DFT results

According to r²SCAN+rVV10, In1 Sb1 Te2 [R-3m] has a density of 6.52 g/cm³, a cohesive energy of 2.81 eV/atom and a states at Fermi level of 0.053 per eV per atom.

At the r2SCAN meta-GGA level, Al1 Cu2 Yb1 [P63/mmc] shows a density of 7.66 g/cm³, an energy above competing phases of 23 meV/atom, a cohesive energy of 3.68 eV/atom and a states at Fermi level of 0.79 per eV per atom.

At the r²SCAN+rVV10 level, A15 Ta3Sn shows a density of 14.96 g/cm³, an energy above competing phases of -6 meV/atom, a cohesive energy of 7.15 eV/atom and a states at Fermi level of 1.22 per eV per atom.

According to r2SCAN meta-GGA, Au1 Ir1 S2 [R-3m] has a density of 9.79 g/cm³, an energy above competing phases of -48 meV/atom and a cohesive energy of 4.55 eV/atom.

According to r²SCAN+rVV10, AgIn2AsTe2 [I-4m2] has a density of 5.85 g/cm³, an energy above competing phases of 12 meV/atom and a cohesive energy of 3.08 eV/atom.

At the r2SCAN meta-GGA level, IrGaSi6 [R-3m] shows a density of 4.81 g/cm³, an energy above competing phases of 77 meV/atom, a cohesive energy of 4.89 eV/atom and a states at Fermi level of 0.16 per eV per atom.

According to DFT-LDA, B5 La3 Rh9 Si1 [P-62m] has a density of 9.65 g/cm³, an energy above competing phases of 37 meV/atom and a states at Fermi level of 0.40 per eV per atom.

At the r2SCAN meta-GGA level, cubic HfO2 [Fm-3m] shows a density of 10.80 g/cm³, an energy above competing phases of 81 meV/atom and a cohesive energy of 7.74 eV/atom. Measurements on it find a density of 10.43 g/cm³ (cubic). Measurements on HfO2 (phase not stated) find a cohesive energy of 7.815 eV per atom (heats of formation).

At the r2SCAN meta-GGA level, N2 Sr1 Ti1 [P4/nmm] shows a density of 4.68 g/cm³, an energy above competing phases of -134 meV/atom and a cohesive energy of 5.62 eV/atom.

At the r2SCAN meta-GGA level, CaSc2Hf3Co4Bi4Te2 [P3m1] shows a density of 9.44 g/cm³, an energy above competing phases of 54 meV/atom and a cohesive energy of 4.52 eV/atom.

According to r2SCAN meta-GGA, Sn4GeSi3 [P-43m] has a density of 4.75 g/cm³, an energy above competing phases of 120 meV/atom and a cohesive energy of 3.75 eV/atom.

At the r2SCAN meta-GGA level, ordered K0.5Li0.5C6 [P6/mmm] shows a density of 2.20 g/cm³, an energy above competing phases of 13 meV/atom, a cohesive energy of 6.73 eV/atom and a states at Fermi level of 0.21 per eV per atom.